With r²SCAN, we obtain for CaNi2Si (Pmmn) an unscreened free-electron (Drude) plasma energy of 4.39 eV, a lowest unscreened intraband plasma energy over electric-field directions of 1.27 eV, a lowest plasmon energy ħω_pl of 14.17 eV, a localised surface plasmon Q factor (−ε$_{1}$/ε$_{2}$) for 633 nm light of 0.07, a solar absorptance of an opaque sample of 43 % and a visible light transmission (VLT) through a 10 nm film of 30 %.

With r2SCAN+rVV10, we obtain for Cs2Na2ZrTe4 (C222) an average Bader volume of Cs of 44.5 Å³, an average Bader volume of Na of 10.5 Å³, an average Bader volume of Zr of 18.0 Å³ and an average Bader volume of Te of 62.1 Å³.

With HSE, we obtain for monoclinic Hf$_{2}$TiRh$_{4}$As$_{4}$ (Pm) a computed bandgap energy of 0.00 eV.

With r²SCAN, we obtain for orthorhombic Hf$_{6}$ZnIn$_{5}$ (Cmmm) a mean atomic volume of 20.8 Å^3/atom.

Calculations on monoclinic C$_{4}$H$_{4}$CdN$_{6}$S$_{4}$ (C2/c) with r2SCAN+rVV10 yield a stiffness matrix element C$_{44}$ of 8.7 GPa, a stiffness matrix element C$_{55}$ of 10.8 GPa, a stiffness matrix element C$_{66}$ of 2.6 GPa, a stiffness matrix element C$_{15}$ of 1.2 GPa, a stiffness matrix element C$_{25}$ of 1.8 GPa and a stiffness matrix element C$_{35}$ of 3.4 GPa.

With r²SCAN, we obtain for orthorhombic CuHfTiS$_{4}$ (Imma) an avg. Bader charge (Cu) of 0.61 e, an avg. Bader charge (Hf) of 2.19 e, an avg. Bader charge (Ti) of 1.74 e and an avg. Bader charge (S) of -1.14 e.

With r2SCAN + SOC, we obtain for rhombohedral BaIn$_{2}$As$_{2}$O$_{7}$ (R32) a valence-band spin splitting of 2 meV and a spin splitting Δ$_{CB}$ of 0.00 meV.

Calculations on monoclinic Zr$_{5}$O$_{2}$N$_{5}$ (C2/m) with r²SCAN yield an ε″ (interband, 0.5 eV) of 1.0, an ε″ (interband, 0.75 eV) of 2.2, an ε″ (interband, 1 eV) of 2.5, an ε″ (interband, 1.25 eV) of 2.4, an ε″ (interband, 1.5 eV) of 3.4 and an ε″ (interband, 2 eV) of 3.0.

Calculations on Ru5Zn2B4 (Pbam) with r²SCAN yield an average Bader volume of Ru of 14.1 Å³, an average Bader volume of Zn of 10.4 Å³ and an average Bader volume of B of 7.2 Å³.

With r²SCAN, we obtain for monoclinic Ag$_{2}$CuGaF$_{6}$ (P2$_{1}$/c) a number of electrons in occupied 4d states per Ag atom of 10, a silver 4d band centre (filled states only, Fermi level at zero) of -3.25 eV, a number of electrons in occupied 3d states per Cu atom of 9.8, a copper 3d band centre (filled states only, Fermi level at zero) of -0.83 eV, a number of electrons in occupied 4s states per Ga atom of 0.4 and a gallium 4s band centre (filled states only, Fermi level at zero) of -9.76 eV.

With r²SCAN, we obtain for tetragonal FeZn (P4/mmm) an elastic shear modulus of 55.6 GPa, a modulus of elasticity of 147 GPa, a Poisson ratio of 0.32, a mass density of 8.04 g/cm3, an incompressibility K of 138 GPa and an elastic anisotropy index Aᵁ of 6.1.

With r²SCAN, we obtain for rhombohedral ScHf$_{3}$Zr$_{3}$N$_{8}$ (R$\bar{3}$m) an enthalpy of formation of -1.92 eV/atom.

With r2SCAN+rVV10, we obtain for orthorhombic K$_{3}$ScSb$_{2}$ (Ibam) a c-axis hole mass m$_{h}$,c of 0.45 m_e and an a-axis hole effective mass of 3.2 m_e.

With r2SCAN+rVV10, we obtain for GaPSe4 (C2/c) a nearest-neighbour bond length d(P–Se) of 2.22 Å and a nearest-neighbour bond length d(Ga–Se) of 2.41 Å.

Calculations on triclinic CrB$_{6}$H$_{16}$ (P$\bar{1}$) with r2SCAN+rVV10 yield a stiffness matrix element C$_{11}$ of 24.9 GPa, a stiffness matrix element C$_{12}$ of 5.9 GPa, a stiffness matrix element C$_{13}$ of 4.8 GPa, a stiffness matrix element C$_{22}$ of 18.8 GPa, a stiffness matrix element C$_{23}$ of 6.5 GPa and a stiffness matrix element C$_{33}$ of 26.8 GPa.

With r²SCAN, we obtain for tetragonal Ti$_{5}$NbBi$_{2}$ (I4/mmm) an enthalpy of formation of -0.15 eV/atom.